DFT (r2SCAN) predicts that V8Rh (I4/mmm, tetragonal) (uniaxial [001] strain of +2.4%) has a cell volume per atom of 13 Å3/atom.
MACE-MPA-0 (machine-learned potential) predicts that CdCo2P2 (I4/mmm) (+0.75% biaxial strain in the (100) plane) has a cell volume per atom of 14 Å3/atom.
PET-OMAD-S (machine-learned potential) gives ordered Mg0.5Zn0.5O (P4/nmm, tetragonal) a cell volume per atom of 10 Å3/atom.
LAK gives FeBiTe (P2_1/c, monoclinic) a cell volume per atom of 23 Å3/atom.
GFN1-xTB (tight binding) gives ordered AlP0.5As0.5 (P3m1, trigonal) (under an applied pressure of 0.5 GPa) a cell volume per atom of 21 Å3/atom.
DFT (PBEsol) predicts that GeSi9 (I-4) has a cell volume per atom of 20 Å3/atom.
hybrid DFT (HSE06) gives Pb6CdSTe6 (R3m) a cell volume per atom of 32 Å3/atom.
vdW-DF-cx gives ScInS2 (P63/mmc) a cell volume per atom of 22 Å3/atom.
DFT (PBEsol) predicts that Pd3CuZn2 (P4/mmm, tetragonal) has a cell volume per atom of 13 Å3/atom.
DFT (PBEsol) predicts that Cu2MnZrSe4 (Fmm2) has a cell volume per atom of 23 Å3/atom.
r²SCAN+SOC predicts that Ba2Rh2Si (R-3m, rhombohedral) has a cell volume per atom of 30 Å3/atom.
HSE06+D3 predicts that Ta2NbSe6H3 (Cm, monoclinic) has a cell volume per atom of 17 Å3/atom.